rev-vdW-DF2 predicts that a bilayer of WSiGeN4 (N-Ge-N-W-N-Si-N from the bottom) on WSi2N4 in AbBcBbA CaAbAaC stacking (atomic planes listed from the bottom, A/B/C for anions, layers strained to share one in-plane unit cell) (remark: not checked against measurements) has an energy relative to AbBcBbA BcCaCcB stacking of 4.80 meV per unit cell, an interlayer spacing between the facing atomic planes of 2.963 Å, an electrostatic potential step (vacuum above minus below) of 456.2 mV, an interlayer shear mode of rigid layers of 13.6 cm-1 and an interlayer breathing mode of rigid layers of 26.0 cm-1.